## AlInAsSb (#160), Se substituting for As (Se_As), 25% Se doping
GGA-PBEsol results
DOS within ~0.4 eV of EF: 0.421 states/eV per atom

## TaW2MoSe8 (tantalum tungsten molybdenum selenide) (#25), neutral W self-interstitial (W_i), 24 atoms per supercell
r²SCAN+rVV10 results
remark: doubtful: the cells may differ in a second way, such as a distortion that only some of them made, so their differences needn't come from the stated change
DOS within ~0.4 eV of EF: 0.211 states/eV per atom

## NbV3O8 (niobium vanadium oxide) (#12), W substituting for Nb (W_Nb), 1 of 4 replaced
r²SCAN results
DOS within ~0.4 eV of EF: 0.393 states/eV per atom
spin polarisation near the Fermi level: 99.28 %
total spin magnetic moment of the cell: 17 μB
largest atomic spin magnetic moment: 1.165 μB

## Cu-Ni-Al compound Cu5NiAl2 (#224)
GGA-PBE results
DOS within ~0.4 eV of EF: 0.376 states/eV per atom

## Li2AgP (P63/mmc), Zn substituting for Ag, 1 in 6
r²SCAN+D3(BJ) results
DOS within ~0.4 eV of EF: 0.090 states/eV per atom

## Heusler SnFe2Ti (#225), Co substituting for Fe (Co_Fe), 12.5% Co doping
WC results
DOS within ~0.4 eV of EF: 0.519 states/eV per atom
total spin magnetic moment of the cell: 0.010 μB
largest atomic spin magnetic moment: 0.008 μB

## Hf6ZrC4N3 (R3m), B substituting for C (site 1 of 4), 25% B
GGA-PBE results
DOS within ~0.4 eV of EF: 0.247 states/eV per atom

## WNbS2Se2 (#187), neutral Nb monovacancy (V_Nb), 24 atoms per supercell
GFN1-xTB (tight binding) results
DOS within ~0.4 eV of EF: 0.578 states/eV per atom

## Hf6C5 (hafnium carbide) (#12), B substituting for C (B_C) (site 3 of 3), 1 of 15 replaced
GGA-PBEsol results
DOS within ~0.4 eV of EF: 0.233 states/eV per atom

## Hf2ZrTa3N6 (hafnium zirconium tantalum nitride) (#156), neutral Hf monovacancy (V_Hf) (site 2 of 2), 48 atoms per supercell
r²SCAN results
DOS within ~0.4 eV of EF: 0.240 states/eV per atom

## ZrAlB4 (zirconium aluminum boride) (#47), Cd substituting for Al (Cd_Al), +1% biaxial strain in the (001) plane ({10-10} of the parent hexagonal lattice), 12.5% Cd doping
GGA-PBE results
DOS within ~0.4 eV of EF: 0.166 states/eV per atom

## NbTi3Si4 (niobium titanium silicide) (#47), neutral Si monovacancy (V_Si) (site 2 of 2), 32 atoms per supercell
GGA-PBE results
DOS within ~0.4 eV of EF: 0.629 states/eV per atom

## Ga-Al compound GaAl2 (#12), neutral Ga antisite on the Al site (Ga_Al) (next to 6 Al and 6 Ga), 36 atoms per supercell
GGA-PBEsol results
DOS within ~0.4 eV of EF: 0.398 states/eV per atom

## PdAs2 (palladium arsenide) (#139), neutral As self-interstitial (As_i), 27 atoms per supercell
PBE+D3(BJ) results
DOS within ~0.4 eV of EF: 0.400 states/eV per atom

## Hf-Nb-Al compound Hf3Nb2Al3 (#193), Sc substituting for Nb (Sc_Nb), 25% Sc doping
r²SCAN results
DOS within ~0.4 eV of EF: 0.750 states/eV per atom

## AgInI4 (P-3m1), S substituting for I (site 3 of 4), 1 in 24
DFT-LDA results
DOS within ~0.4 eV of EF: 0.702 states/eV per atom